{"compound": "Ag2NiSn", "space_group": "Pmm2, orthorhombic", "system": "+1.5% biaxial strain in the (001) plane", "method": "SevenNet-l3i5 (machine-learned potential)", "strain-induced change in total energy [meV atom⁻¹]": 2.180, "average in-plane stress (tensile positive) [GPa]": 1.353}